Simulation summary

We ran ωB97M-V//r2SCAN+rVV10 on the reaction Zn* + 2 F* + PEt3(g) → Zn vacancy + ZnF2(PEt3)(g) at a top Zn atom (originally bonded to 4 F and 1 O) on fluorinated wurtzite ZnO(10-10), with 11.9 F per nm² (1.34 nm² cell) (remark: not checked against measurements; the surface is metastable, as it has a lower form) and found that its overall reaction energy per atom removed is 1.54 eV.
We ran r2SCAN+rVV10 on the reaction Hf* + 4 F* + 2 Zn(C2H5)2(g) → Hf vacancy + HfF2(C2H5)2(g) + 2 ZnF(C2H5)(g) at a top Hf atom (originally bonded to 6 F) on HfF4 (100) (lateral cell area of 1.52 nm²) (remark: this method missed its lab check on which materials etch) and found that its overall reaction energy per atom removed is 5.87 eV.
When the reaction Hf* + 4 F* + 3 Zn(C2H5)2(g) → Hf vacancy + HfF(C2H5)3(g) + 3 ZnF(C2H5)(g) at a top Hf atom (originally bonded to 6 F) on amorphous HfF4 (lateral cell area of 1.39 nm²) is calculated with rev-vdW-DF2//r2SCAN+rVV10 (remark: r2SCAN+rVV10 missed its lab check on which materials etch; one site of one small amorphous model), the overall reaction energy per atom removed is 5.71 eV.
When the etch reaction ScF3(s) + 3 CH3OH(g) → Sc(OCH3)3(g) + 3 HF(g) of ScF3 bulk (space group Pm-3m) is calculated with RPBE//r2SCAN+rVV10 (remark: only r2SCAN+rVV10 has a lab check's verdict), the overall reaction energy per atom removed is 4.20 eV.
We ran ωB97M-V//r2SCAN+rVV10 on the reaction Al* + 3 F* + 2 Ga(NMe2)3(g) → Al vacancy + AlF(NMe2)2(g) + 2 GaF(NMe2)2(g) at a top Al atom (originally bonded to 3 O and 3 F) on fluorinated α-Al2O3(0001), with 15.3 F per nm² (1.37 nm² cell) (remark: r2SCAN+rVV10 missed its lab check on which materials etch) and found that its overall reaction energy per atom removed is 5.23 eV.
When the etch reaction CoCl2(s) + HBr(g) → CoClBr(g) + HCl(g) of CoCl2 bulk (space group R-3m) is calculated with ωB97M-V//r2SCAN+rVV10 (remark: only r2SCAN+rVV10 has a lab check's verdict), the overall reaction energy per atom removed is 2.25 eV.
When the reaction Hf* + 4 Cl* + CH3CN(g) → Hf vacancy + HfCl4(CH3CN)(g) at a top Hf atom (originally bonded to 4 O and 3 Cl) on chlorinated (-111) facet of m-HfO2 carrying 9.2 Cl per square nanometre (lateral cell area of 1.31 nm²) is calculated with RPBE//r2SCAN+rVV10 (remark: not checked against measurements; includes the strain of a crowded layer; may include a rearrangement of the surface), the overall reaction energy per atom removed is -2.81 eV.
We ran RPBE//r2SCAN+rVV10 on the etch reaction CuCl2(s) + 2 THF(g) → CuCl2(THF)2(g) of CuCl2 bulk (space group C2/m) (remark: only r2SCAN+rVV10 has a lab check's verdict) and found that its overall reaction energy per atom removed is 0.18 eV.
When the reaction Ga* + 3 F* + 2 Zn(C2H5)2(g) → Ga vacancy + GaF(C2H5)2(g) + 2 ZnF(C2H5)(g) at a top Ga atom (originally bonded to 3 F and 2 O) on fluorinated β-Ga2O3(010) with 11.6×10¹⁴ F/cm² (lateral cell area of 1.37 nm²) is calculated with RPBE//r2SCAN+rVV10 (remark: r2SCAN+rVV10 missed its lab check on which materials etch; the surface is metastable, as it has a lower form), the overall reaction energy per atom removed is 1.34 eV.
We ran r2SCAN+rVV10 on the reaction Ga* + 3 F* + 3 HCl(g) → GaCl3(g) + 3 HF(g) at the added Ga atom (originally bonded to 6 F) on GaF3(01-12) with an extra GaF3 formula unit (lateral cell area of 2.01 nm²) (remark: this method missed its lab check on which materials etch) and found that its overall reaction energy per atom removed is 1.86 eV.
When the reaction Zr* + 4 F* + 3 HCl(g) → Zr vacancy + ZrFCl3(g) + 3 HF(g) at a top Zr atom (originally bonded to 6 F) on amorphous ZrF4 (1.39 nm² cell) is calculated with rev-vdW-DF2//r2SCAN+rVV10 (remark: r2SCAN+rVV10 missed its lab check on which materials etch; one site of one small amorphous model), the overall reaction energy per atom removed is 3.07 eV.
We ran ωB97M-V//r2SCAN+rVV10 on the etch reaction ZnCl2(s) + THF(g) → ZnCl2(THF)(g) of bulk ZnCl2 (space group Pna21) (remark: only r2SCAN+rVV10 has a lab check's verdict) and found that its overall reaction energy per atom removed is 0.73 eV.
When the reaction In* + 3 Hdmae(g) → In vacancy holding 3 H + In(dmae)3(g) (dmae = 2-dimethylaminoethoxide) at a top In atom (originally bonded to 5 O) on In2O3 (bixbyite), (111) surface, no adsorbates (lateral cell area of 1.78 nm²) is calculated with rev-vdW-DF2//r2SCAN+rVV10 (remark: r2SCAN+rVV10 missed its lab check on which materials etch; the last uptake includes an O atom's return to its site), the overall reaction energy per atom removed is -0.23 eV.
We ran RPBE//r2SCAN+rVV10 on the reaction Al* + 3 F* + 2 Si(CH3)3(OCH3)(g) → Al vacancy + AlF(OCH3)2(g) + 2 SiF(CH3)3(g) at a top Al atom (originally bonded to 4 F and 2 O) on amorphous AlOF (in a rebuilt form of the surface, 1.39 nm² cell) (remark: r2SCAN+rVV10 missed its lab check on which materials etch; one site of one small amorphous model) and found that its overall reaction energy per atom removed is 2.88 eV.
We ran HSE06-D3(BJ)//r2SCAN+rVV10 on the reaction Al* + 3 F* + 3 HI(g) → Al vacancy + AlI3(g) + 3 HF(g) at a top Al atom (originally bonded to 5 F) on fivefold-coordinated site on the α-AlF3 (01-12) surface (lateral cell area of 1.92 nm²) (remark: r2SCAN+rVV10 missed its lab check on which materials etch) and found that its overall reaction energy per atom removed is 5.79 eV.
When the etch reaction SnF4(s) + HCOOH(g) → SnF3(HCOO)(g) + HF(g) of SnF4 bulk (space group I4/mmm) is calculated with r2SCAN+rVV10, the overall reaction energy per atom removed is 1.89 eV.
We ran ωB97M-V//r2SCAN+rVV10 on the etch reaction MgCl2(s) + iPrOH(g) → MgCl(OiPr)(g) + HCl(g) of MgCl2 bulk (space group R-3m) (remark: only r2SCAN+rVV10 has a lab check's verdict) and found that its overall reaction energy per atom removed is 3.54 eV.
When the reaction Sr* + 2 F* + 2 Hacac(g) → Sr vacancy + Sr(acac)2(g) + 2 HF(g) at a top Sr atom (originally bonded to 7 F) on SrF2 (111) (lateral cell area of 1.29 nm²) is calculated with r2SCAN+rVV10 (remark: this method missed its lab check on which materials etch), the overall reaction energy per atom removed is 5.81 eV.
When the etch reaction PdCl2(s) + Hacac(g) → PdCl(acac)(g) + HCl(g) of PdCl2 bulk (space group Pnnm) is calculated with rev-vdW-DF2//r2SCAN+rVV10 (remark: only r2SCAN+rVV10 has a lab check's verdict), the overall reaction energy per atom removed is 2.16 eV.
When the etch reaction LaF3(s) + 2 HBr(g) → LaFBr2(g) + 2 HF(g) of bulk LaF3 (space group P-3c1) is calculated with ωB97M-V//r2SCAN+rVV10 (remark: only r2SCAN+rVV10 has a lab check's verdict), the overall reaction energy per atom removed is 4.64 eV.
We ran RPBE//r2SCAN+rVV10 on the reaction La* + 3 Cl* + HI(g) → La vacancy + LaCl2I(g) + HCl(g) at a top La atom (originally bonded to 8 Cl) on LaCl3 (10-10) (lateral cell area of 1.96 nm²) (remark: r2SCAN+rVV10 missed its lab check on which materials etch) and found that its overall reaction energy per atom removed is 2.25 eV.
We ran RPBE//r2SCAN+rVV10 on the etch reaction ZnF2(s) + PMe3(g) → ZnF2(PMe3)(g) of bulk ZnF2 (space group P42/mnm) (remark: only r2SCAN+rVV10 has a lab check's verdict) and found that its overall reaction energy per atom removed is 0.56 eV.
When the etch reaction NiCl2(s) + HCOOH(g) → NiCl(HCOO)(g) + HCl(g) of bulk NiCl2 (space group R-3m) is calculated with RPBE//r2SCAN+rVV10 (remark: only r2SCAN+rVV10 has a lab check's verdict), the overall reaction energy per atom removed is 1.37 eV.
We ran rev-vdW-DF2//r2SCAN+rVV10 on the reaction Hf* + 4 F* + 4 SiBr4(g) → Hf vacancy + HfBr4(g) + 4 SiFBr3(g) at a top Hf atom (originally bonded to already come out onto the surface, 6.3 Å from its site, and has 6 F) on fluorinated monoclinic HfO2(-111), with 18.3 F per nm² (in a rebuilt form of the surface, 1.31 nm² cell) (remark: r2SCAN+rVV10 missed its lab check on which materials etch; the surface has many rebuilt forms, and lower ones may exist; the surface is metastable, as it has a lower form) and found that its overall reaction energy per atom removed is 1.20 eV.